Simulation summary

Ti3SiC2(0001) (P63/mmc) grown on InSe(0001) (P63/mmc) by r2SCAN+rVV10 (remark: this method failed a lab check: work of separation) => ideal work of separation (W_sep) 2.55 J m⁻²